Calculated properties

formula; method; volume increase due to the dopant [Å3]; energy remaining after the dopant is removed [eV]; abs(ΔV) remaining after removal of the dopant [Å3]
B-doped a-Ti₀.₅₀(Si,Ge)0.50/Si₀.₅Ge₀.₅ contact stack (wide sample 9, dopant occupying Ge site 5 in the film, next to 2 Ti, 2 Ge and 2 Si); r2SCAN; -11.9; 0.0012; 0.022
antimony incorporated in the film on the silicon site surrounded by 6 titanium and 2 silicon atoms (site 11) in sample 2 of silicon contacted with amorphous Ti₀.₆₂Si₀.₃₈; r2SCAN; 9.37; 0.00028; 0.0077